First-principles data

Q: What does HSE06+BSE give for GeSiO4 (Cmmm, No. 65) (P = 6 GPa)?
A: The n_BSE(589 nm) is 1.915.

Task: estimate the HSE06+BSE result for BeS (P4_2/mnm, No. 136) (+1% [001] uniaxial strain, lateral dimensions fixed).
Answer: n_BSE(589 nm) 2.382

Task: estimate the G0W0+BSE result for Al3GaN4 (P-43m, No. 215) (biaxial ε_∥ = +1.5%, (001) plane).
Answer: n_BSE(589 nm) 2.259

Task: estimate the G0W0+BSE result for ZnCaSi2N4 (I-4, No. 82).
Answer: n_BSE(589 nm) 2.234